Simulation summary

At the DFT (r2SCAN) level, Ag2Au5 (C2/c) shows an average DOS within approximately ±0.4 eV of the Fermi level of 0.257 states/eV per atom.
At the MS0 level, Y-site Ta (Ta_Y) in AlY (Pm-3m) (1 out of 16) shows an average DOS within approximately ±0.4 eV of the Fermi level of 0.495 states/eV per atom.
According to DFT (r2SCAN), Ga substituting for Si in Zr2Ti2GeSi (P4mm) (1 in 4) has an average DOS within approximately ±0.4 eV of the Fermi level of 0.815 states/eV per atom.
According to hybrid DFT (HSE06), a neutral C interstitial in TiMnAl2 (P4/mmm) (32-atom cell) has an average DOS within approximately ±0.4 eV of the Fermi level of 0.371 states/eV per atom, a spin polarization around the Fermi energy of -28.10 %, a total spin moment per cell of 31.92 Bohr magnetons and a maximum local spin moment of 3.589 Bohr magnetons.
At the DFT (r2SCAN) level, Zn-site Mg (Mg_Zn) in ZnHf4N3 (P6_3/mmc) (1 out of 6) shows an average DOS within approximately ±0.4 eV of the Fermi level of 0.324 states/eV per atom.
According to mBEEF, Ga6PtHf (R-3m) has an average DOS within approximately ±0.4 eV of the Fermi level of 0.283 states/eV per atom.
At the DFT (PBEsol) level, monoclinic CoGe (C2/m) shows an average DOS within approximately ±0.4 eV of the Fermi level of 0.683 states/eV per atom.
According to DFT (r2SCAN), In4Rh6NbTi (I4/mmm) has an average DOS within approximately ±0.4 eV of the Fermi level of 0.669 states/eV per atom, a Voigt–Reuss–Hill shear modulus of 42.61 GPa, a Young's modulus E in the Hill approximation of 118.1 GPa, an enthalpy of mixing ΔH_mix from the P4/mmm end members TiRh3In2 and NbRh3In2 of 16.73 meV atom⁻¹, an isotropic Poisson ratio (VRH) of 0.386 and a speed of sound (longitudinal, polycrystalline) of 4.709 km/s.
According to MS1, GaIn3N3As (Pm) has an average DOS within approximately ±0.4 eV of the Fermi level of 0.088 states/eV per atom.
At the r2SCAN+SOC level, a neutral F self-interstitial (F_i) in PdKRb2F6 (I4/m) (supercell of 30 atoms) shows an average DOS within approximately ±0.4 eV of the Fermi level of 0.355 states/eV per atom.
According to hybrid DFT (HSE06), Y-site Lu (Lu_Y) in ThSi2-type YSi2 (1 out of 10) has an average DOS within approximately ±0.4 eV of the Fermi level of 0.336 states/eV per atom.
At the TM level, Cu2Ti4O (Fd-3m) shows an average DOS within approximately ±0.4 eV of the Fermi level of 0.841 states/eV per atom, a spin polarization around the Fermi energy of -12.01 % and a maximum local spin moment of 0.319 Bohr magnetons.
According to DFT (PBEsol), Ta-site Ti (Ti_Ta) (site 2 of 3) in NbTa6N7 (Pm) (1 out of 12) has an average DOS within approximately ±0.4 eV of the Fermi level of 0.252 states/eV per atom.
At the DFT (LDA) level, Zn10YCa (Pmmm) shows an average DOS within approximately ±0.4 eV of the Fermi level of 0.322 states/eV per atom.
According to MS0, Pd3Ca2Si (R-3m) has an average DOS within approximately ±0.4 eV of the Fermi level of 0.344 states/eV per atom.
At the HISS level, a neutral Ba vacancy in Ba3MgY3Se8 (R-3m) (30-atom cell) shows an average DOS within approximately ±0.4 eV of the Fermi level of 0.000 states/eV per atom.
At the DFT (r2SCAN) level, a neutral Nb-on-Cr antisite (Nb_Cr) in a sheet of Cr2NbSe6 (supercell of 27 atoms) shows an average DOS within approximately ±0.4 eV of the Fermi level of 0.272 states/eV per atom, a spin polarization around the Fermi energy of 9.65 % and a maximum local spin moment of 2.593 Bohr magnetons.
According to N12, In2Ga3Sb5 (F222) has an average DOS within approximately ±0.4 eV of the Fermi level of 0.432 states/eV per atom.
At the r2SCAN+rVV10 level, a neutral Ni-on-Mg antisite in MgRuNiGa (F-43m) (32-atom cell) shows an average DOS within approximately ±0.4 eV of the Fermi level of 0.449 states/eV per atom.
At the DFT (PBEsol) level, a neutral Pd self-interstitial (Pd_i) in Pd3PtTe8 (C2/m) (supercell of 36 atoms) shows an average DOS within approximately ±0.4 eV of the Fermi level of 0.463 states/eV per atom.
At the DFT (r2SCAN) level, a neutral Ga self-interstitial (Ga_i) in AlGa5Y (P4/mmm) (supercell of 28 atoms) shows an average DOS within approximately ±0.4 eV of the Fermi level of 0.362 states/eV per atom.
According to DFT (PBEsol), neutral C in an interstitial position (C_i) in ZnPd6Ta (P4/mmm) (supercell of 32 atoms) has an average DOS within approximately ±0.4 eV of the Fermi level of 0.379 states/eV per atom.
At the DFT (r2SCAN) level, Sn-site In (In_Sn) (next to 1 S, 3 Se and 2 Te) in Sn2SSe2Te (Imm2) (1 out of 12) shows an average DOS within approximately ±0.4 eV of the Fermi level of 0.151 states/eV per atom.
At the rMS-RPBEl level, Ta5Nb4Pd (P4/mmm) shows an average DOS within approximately ±0.4 eV of the Fermi level of 1.114 states/eV per atom.
At the OFR2 level, HfTiCN (P4mm) shows an average DOS within approximately ±0.4 eV of the Fermi level of 0.290 states/eV per atom.
According to r2SCAN+SOC, Si-site Mn (Mn_Si) in Cr3Si-type Nb3Si (12.5% Mn-doped) has an average DOS within approximately ±0.4 eV of the Fermi level of 0.909 states/eV per atom.
According to DFT (PBEsol), AlCo3Zr2 (P6_3/mmc) (remark: doubtful: the average over energy may be far from the value at the Fermi level itself, and can even change the other way) has an average DOS within approximately ±0.4 eV of the Fermi level of 0.969 states/eV per atom.
According to HSE12s, Sn-site Bi (Bi_Sn) in SnRhZr (P-62c) (1 out of 12) has an average DOS within approximately ±0.4 eV of the Fermi level of 0.280 states/eV per atom.
According to DFT (LDA), Al substituting for Ni in NiB (Cmcm) (1 in 12) has an average DOS within approximately ±0.4 eV of the Fermi level of 0.395 states/eV per atom.
At the DFT (PBEsol) level, Ir-site Sc (Sc_Ir) in Sn2Ir (Fm-3m) (1 out of 8) shows an average DOS within approximately ±0.4 eV of the Fermi level of 0.481 states/eV per atom.
At the HSE12 level, S-site N (N_S) (site 1 of 3) in W3NbS3Se5 (P3m1) (1 out of 9) shows an average DOS within approximately ±0.4 eV of the Fermi level of 0.229 states/eV per atom.
At the DFT (r2SCAN) level, ZnAg5As (P4/mmm) shows an average DOS within approximately ±0.4 eV of the Fermi level of 0.303 states/eV per atom.